First-principles data

compound	space group	system	method	remark	result
CH2NH2* → CH2NH* + H* on Co/Si-terminated CoSi2(110)	-	-	optB88-vdW//rev-vdW-DF2	not checked against measurements	ΔE_r (each adsorbed species calculated separately) -0.02 eV
pristine Pt(111)	-	tricarbonyl(trimethylenemethane)ruthenium adsorbed on a full inhibitor layer of aniline (bound by aniline → aniline*; 1.8 per nm²), in-plane cell area 1.67 nm², pressure of the gas 10 Pa	transition-state theory on optB88-vdW//r²SCAN+rVV10	not checked against measurements; it binds more strongly between the inhibitors; rates may be too high at low temperature; with estimated vibrations	log₁₀ of the equilibrium fractional surface coverage of the undissociated molecule at 250 °C, reactions excluded -6.9
gaseous VOBr2⁺	-	singlet, cation of: dibromooxovanadium	ωB97M-V//ωB97X-D3(BJ)	-	electronic energy of the triplet state with respect to the singlet state 0.47 eV
AlMe3 adsorbed on a free monolayer of WS2	-	coverage 0.72 × 10¹⁴ cm⁻², molecular state	rev-vdW-DF2//r²SCAN+rVV10	not checked against measurements	binding energy relative to ½ Al2Me6(g) (negative = more stable than the free dimer) -0.06 eV
AlAs	-	P-for-As substitution, electrically neutral	PBEsol	-	P self-force constant (same in all directions) 10.8 eV/Å²
surface step AlH2(N(CH3)2)* → AlH2* + N(CH3)2* on the Al/Ir-terminated IrAl(110) surface	-	-	harmonic transition-state theory on RPBE//rev-vdW-DF2	-	log10 of the reactive sticking coefficient at 300 °C 0.0
GaN (wurtzite), La content 4.17% of cation sites	-	stress-free, Ga46La2N48 SQS supercell, one configuration, monodomain	r2SCAN	the same calculation in r2SCAN+rVV10 missed its lab check	33 component of the piezoelectric strain tensor d 3.0 pm/V; 31 component of the piezoelectric strain tensor d -1.6 pm/V; 15 component of the piezoelectric strain tensor d -3.9 pm/V; d33,f (clamped film, along c) 2.15 pm/V
Cl at the [-111] Σ13 (431) symmetric tilt grain boundary in bcc Mo	-	one segregated atom for every 1.01 nm² of boundary	RPBE	only its sign in r2SCAN was checked against measurements	Δ(2γ_int) per solute atom in the Rice-Wang model, solute at its most stable site on either fracture surface (negative = embrittling) -4.96 eV
amorphous Si3N4 surface with 4.3 NH2 and 4.3 NH groups per nm²	-	F atom (bonded to W; one of 5 alike) of intact adsorbed WF6, areal coverage of 0.86 per square nanometer	r²SCAN on r²SCAN+rVV10 geometries	one small patch, and a learned potential made the glass; the surface is metastable, as it has a lower form; partly dissociated, with a bond stretched by over 18%; less sure, as electrons probably drifted into a level that the hole pulls down	net Bader charge of the core-ionized fluorine atom, core-hole charge included 0.05 e; adsorbate Bader electron gain in the core-hole state (overstates charge transfer) 0.41
Co(CH3C(O)CHC(CH2)O)(acac) adsorbed on Al/Co-terminated CoAl(110)	-	acac: acetylacetonate	optB88-vdW//rev-vdW-DF2	the same calculation in rev-vdW-DF2 missed its lab check; the program warned about an electronic state	formation energy w.r.t. Co(s) + CH4(g) + H2O(g) + H2(g) 8.29 eV
bare W(110)	-	reaction Hf(MeCp)2Me(OMe) → C14H19HfO* + H* (by C-H scission; Hf(MeCp)2Me(OMe) = methoxo(methyl)bis(methylcyclopentadienyl)hafnium) at a full inhibitor layer of aniline (bound by aniline → C6H6N* + ½ H2; 2.0 per nm²), 1.48 nm² cell, gas at 10 Pa	transition-state theory on r²SCAN+rVV10	not checked against measurements; with estimated vibrations	Arrhenius activation energy E_a with the adsorbed state as initial state, T = 250 °C 0.53 eV; log10 of the frequency factor for reaction of the adsorbed molecule in s⁻¹ at 250 °C 10.7; common logarithm of the forward reaction rate coefficient (per second, from the adsorbed state) at 250 °C 5.6; log k_b (base 10, backward reaction, s⁻¹) at 250 °C 4.8; log10 of the reactive sticking probability at 250 °C -3.4
SiCl3N(CH3)2(ads) → SiCl2N(CH3)2(ads) + Cl(ads) on C54-TiSi2(131) (Si/Ti termination, a < b < c)	-	-	RPBE//rev-vdW-DF2	-	saddle-point energy with respect to the gaseous reactant 0.58 eV
AlN(10-10) slab with each top Al terminated by a single NH2 and each top N by a single H	-	surface N atom (bonded to 2 H and Al, and to Al of the adsorbate; donating 2 H bonds to N; level with the adsorbate-free surface's top heavy atom) beside the adsorbed product of the step N-H* + AlMe2Cl → N-AlMeCl* + CH4, areal coverage of 1.08 per square nanometer	r²SCAN+rVV10	the product may have lower forms	shortest N–H bond length 1.02 angstrom; maximum N–H bond length 1.03 angstrom; length of the N–Al bond 1.89 angstrom; d(N–Al_ads) 1.93 angstrom; closest H···N contact among donated hydrogen bonds 2.12 angstrom
N occupying the oxygen site in amorphous 2:2:1 In-Ga-Zn oxide	-	oxygen position formerly bound to gallium (1.79 Å) and indium (2.10, 2.12 Å), electron chemical potential at the CBM, atomic references ½N2 and ½O2	HISS	a learned potential made the glass; not checked against measurements, and a related check on crystals missed; a single hole may be bound too weakly; one site in one model	E_f (q = 0) 4.62 eV
one F atom replacing one O atom in amorphous In-Ga oxide (In:Ga atomic ratio 2:1)	-	4-site average, replaced O surrounded by 2 In and 1 Ga	HSE06	a learned potential made the glass; not checked against measurements; some of its traps are shallow in r2SCAN, and may ionise in a larger cell	E_CBM - E(−/+) -1.17 eV
4H-SiC	P6_3mc	complex formed by the C self-interstitial and a Ga-for-Si substitution, 4H polytype, charge -1, Cs symmetry, local vibrational mode: the 2nd highest of 2, in a phonon gap	PBEsol at r²SCAN's lattice	its lab check passed, but had no case like this	harmonic vibrational frequency 639 cm⁻¹
C14 Al2Hf	-	r²SCAN geometry	r²SCAN + Boltzmann transport with a constant mean free path	this method missed its lab check; a component's sign depends on the scattering that is assumed; the bands' parts of the mean Hall coefficient nearly cancel, so unequal scattering could change even its sign	ordinary Hall coefficient for B ∥ a and ω_cτ ≪ 1 at 295 K (R_H < 0 for electrons) 11.1 ×10⁻¹⁰ m³/C; ordinary Hall resistivity per unit field ρ_H/B at 295 K for weak B along c (negative for electron-like conduction) 2.23 ×10⁻¹⁰ m³/C; orientationally averaged weak-field ordinary Hall coefficient at 295 K 8.14 ×10⁻¹⁰ m³/C
amorphous HfO2 with 6.7 OH per nm²	-	C atom (bonded to 4 C) of intact adsorbed tBuCOOH, coverage 0.84 per nm²	r²SCAN on r²SCAN+rVV10 geometries	one small patch, and a learned potential made the glass; at best metastable, as a reacted form is lower	ground-state QTAIM charge of C 0.09 e; net Bader charge of the core-ionized carbon atom, core-hole charge included -1.02 e; adsorbate Bader electron gain in the core-hole state (overstates charge transfer) 0.10
ZnO	-	oxygen divacancy, N↑ − N↓ equivalent to 0 μB at q = +2 and 1 μB at q = +1	HSE06	one charge is never the lowest (negative U); such values missed their lab check	reorganisation energy λ for q = +2, starting at the q = +1 equilibrium geometry 1.16 eV; dimensionless Huang–Rhys coupling constant S for the defect relaxing in charge state +2 from its charge +1 geometry 70; effective phonon energy at charge +2, +2/+1 configuration coordinate 14 meV; effective phonon energy at charge +1, +2/+1 configuration coordinate 15 meV; emission bandwidth at 0 K for hole capture by a center of charge +1 0.40 eV
β-Ga2O3	-	N interstitial, charge +3, atom: N with 3 O at 1.39 to 1.44 Å and 2 Ga at 2.29 to 2.30 Å, part of the defect	r2SCAN	metastable, as the same atoms form a lower defect	N Bader charge q (ground state) 0.36 e
CO2 adsorbed on the Al/Ni-terminated NiAl(110) surface	-	-	r²SCAN+rVV10//rev-vdW-DF2	the same calculation in rev-vdW-DF2 missed its lab check on binding energies	Gibbs free energy change on adsorption (harmonic) at 200 °C and 10 Pa 0.28 eV; Gibbs free energy change on adsorption (harmonic) at 300 °C and 10 Pa 0.53 eV; Gibbs free energy change on adsorption (harmonic) at 400 °C and 10 Pa 0.77 eV
Si(100)-(2×1):H (one H on each dimer atom) with 0.8 H per nm² replaced by I	-	1.18 nm² supercell	r²SCAN+rVV10	-	number of broken back bonds per cell 0.0
clean RuAl(110) slab	-	surface Ru atom (bonded to 6 Al and 4 Ru, and to Ti and I of the adsorbate; 0.1 Å above the adsorbate-free surface's top heavy atom; one of 2 alike) beside reacted TiI4 (split into I3Ti (on Al and Ru) and I (on Al and Ru)), areal coverage of 1.00 per square nanometer	r²SCAN ΔSCF on r²SCAN+rVV10 geometries	its lab check passed, but had no case like this; other products may be lower	Ru 3d5/2 binding energy shift relative to the substrate peak 0.46 eV; initial-state component of the Ru 3d5/2 binding energy shift with respect to the substrate line 0.41 eV; ΔBE_final(Ru 3d5/2) vs. substrate peak 0.05 eV
gaseous pentamethylcyclopentadiene (C5Me5H)	-	C atom (bonded to 3 H and C; C-C 1.53 Å), one molecule in free space	PBEsol ΔSCF on r²SCAN+rVV10 geometries	-	carbon 1s ionisation energy referred to the vacuum level and calibrated against one measured line 290.29 eV; C 1s core-level shift with respect to C bound to 4 H atoms in gaseous CH4 -0.55 eV